First-principles data

We ran SG4 on a (110) thin film of Pd₅ZrCa₄ (≈10-Å-thick layer, film plane {110} in the underlying cubic frame) (remark: doubtful) and found that its density of states within about 0.2 eV of the Fermi energy is 0.541 states/eV per atom.
When the (101̄0) surface of trigonal Ga₂Mn₂Ge (space group P3̄m1) (10.6-Å-thick slab) is calculated with PBEsol, the density of states within about 0.2 eV of the Fermi energy is 0.579 states/eV per atom, the spin polarisation of the electronic states near the Fermi level is 18.28 % and the maximum local spin moment is 3.124 μ_B.
We ran PBEsol on the (1 0 1) surface of tetragonal CoFe₄Zr₅ (space group P4/mmm) (9.2-Å-thick slab) and found that its density of states within about 0.2 eV of the Fermi energy is 0.976 states/eV per atom, its spin polarisation of the electronic states near the Fermi level is -3.91 % and its maximum local spin moment is 2.315 μ_B.
We ran r2SCAN on the (001) surface of Nb2WMo8 (space group C2/m) (13.6 Å film) and found that its density of states within about 0.2 eV of the Fermi energy is 0.759 states/eV per atom.
We ran HSE06 on cubic IrGe₂ (space group Fm3̄m) and found that its density of states within about 0.2 eV of the Fermi energy is 0.359 states/eV per atom and its average vF is 8.433 10⁵ m/s.
When a (101̄0) thin film of Al₃Pd₂RhHf₃ (roughly 12 angstroms thick, using the ordered phase's crystallographic axes, outermost palladium atoms replaced by lithium) is calculated with HSE06, the density of states within about 0.2 eV of the Fermi energy is 0.600 states/eV per atom.
We ran PBEsol on the (0 0 1) surface of monoclinic Ga₂V₂Nb (space group C2/m) (9.7-Å-thick slab) and found that its density of states within about 0.2 eV of the Fermi energy is 1.025 states/eV per atom, its spin polarisation of the electronic states near the Fermi level is -1.72 % and its maximum local spin moment is 1.038 μ_B.
When the (1 1 0) surface of rutile ruthenia (15.8-Å-thick slab) is calculated with HSE06, the density of states within about 0.2 eV of the Fermi energy is 0.373 states/eV per atom.